Computed values

crystal  space group  functional  result
Sc2Pd2Ga3  C2/m  DFT (r2SCAN)  Ga 4p electron count per atom (filled states) 2.4; gallium 4p band centre (filled states only, Fermi level at zero) -3.25 eV
V4Rh3Ir2  C2/m  DFT (r2SCAN)  V 3d electron count per atom (filled states) 3.8; vanadium 3d band centre (filled states only, Fermi level at zero) -2.10 eV; Rh 4d electron count per atom (filled states) 8.2; rhodium 4d band centre (filled states only, Fermi level at zero) -3.19 eV; Ir 5d electron count per atom (filled states) 7.9; iridium 5d band centre (filled states only, Fermi level at zero) -3.56 eV
Nb6FePt  Pm-3  DFT (r2SCAN)  Nb 4d electron count per atom (filled states) 4.3; niobium 4d band centre (filled states only, Fermi level at zero) -2.15 eV; Fe 3d electron count per atom (filled states) 6.6; iron 3d band centre (filled states only, Fermi level at zero) -2.63 eV; Pt 5d electron count per atom (filled states) 8.7; platinum 5d band centre (filled states only, Fermi level at zero) -4.47 eV
K2TlRh3F12  R-3m  DFT (r2SCAN)  Rh 4d electron count per atom (filled states) 7.1; VBM-referenced center of mass of the occupied Rh 4d partial DOS -2.24 eV; F 2p electron count per atom (filled states) 5.6; VBM-referenced center of mass of the occupied F 2p partial DOS -4.49 eV
TiMo15  Cmmm  DFT (r2SCAN)  Ti 3d electron count per atom (filled states) 2.8; titanium 3d band centre (filled states only, Fermi level at zero) -1.88 eV; Mo 4d electron count per atom (filled states) 5.2; molybdenum 4d band centre (filled states only, Fermi level at zero) -2.82 eV
La2Ni4CuAs3  P-4m2  DFT (r2SCAN)  La 5d electron count per atom (filled states) 2.4; lanthanum 5d band centre (filled states only, Fermi level at zero) -2.94 eV; La 4f electron count per atom (filled states) 0.2; lanthanum 4f band centre (filled states only, Fermi level at zero) -2.04 eV; Ni 3d electron count per atom (filled states) 8.9; nickel 3d band centre (filled states only, Fermi level at zero) -1.87 eV
C20H26CuN4O8  P-1  r²SCAN+rVV10  N 2p electron count per atom (filled states) 3.1; VBM-referenced center of mass of the occupied N 2p partial DOS -5.77 eV; H 1s electron count per atom (filled states) 0.6; VBM-referenced center of mass of the occupied H 1s partial DOS -6.61 eV; Cu 3d electron count per atom (filled states) 9.3; VBM-referenced center of mass of the occupied Cu 3d partial DOS -2.72 eV
La2RuAuIn  P21/m  DFT (r2SCAN)  La 5d electron count per atom (filled states) 2.1; lanthanum 5d band centre (filled states only, Fermi level at zero) -2.19 eV; La 4f electron count per atom (filled states) 0.2; lanthanum 4f band centre (filled states only, Fermi level at zero) -1.61 eV; Ru 4d electron count per atom (filled states) 7.4; ruthenium 4d band centre (filled states only, Fermi level at zero) -1.91 eV
Ca6PtTe2  P-62m  r²SCAN+rVV10  Pt 5d electron count per atom (filled states) 9.4; platinum 5d band centre (filled states only, Fermi level at zero) -3.09 eV; Te 5s electron count per atom (filled states) 1.9; tellurium 5s band centre (filled states only, Fermi level at zero) -12.46 eV; Te 5p electron count per atom (filled states) 5.3; tellurium 5p band centre (filled states only, Fermi level at zero) -4.15 eV
BaBi2CuS4  Cmcm  r²SCAN+rVV10  Ba 5p electron count per atom (filled states) 6.0; barium 5p band centre (filled states only, Fermi level at zero) -14.17 eV; Bi 6s electron count per atom (filled states) 2.0; bismuth 6s band centre (filled states only, Fermi level at zero) -11.49 eV; Bi 6p electron count per atom (filled states) 2.3; Cu 3d electron count per atom (filled states) 9.8
V6AlP  Pm-3  DFT (r2SCAN)  V 3d electron count per atom (filled states) 4.0; vanadium 3d band centre (filled states only, Fermi level at zero) -1.49 eV; Al 3p electron count per atom (filled states) 2.6; aluminum 3p band centre (filled states only, Fermi level at zero) -2.57 eV; P 3p electron count per atom (filled states) 3.8; phosphorus 3p band centre (filled states only, Fermi level at zero) -4.77 eV
VCrPd4  P4/mmm  DFT (r2SCAN)  V 3d electron count per atom (filled states) 3.8; vanadium 3d band centre (filled states only, Fermi level at zero) -1.89 eV; Cr 3d electron count per atom (filled states) 4.9; chromium 3d band centre (filled states only, Fermi level at zero) -2.04 eV; Pd 4d electron count per atom (filled states) 9.3; palladium 4d band centre (filled states only, Fermi level at zero) -3.29 eV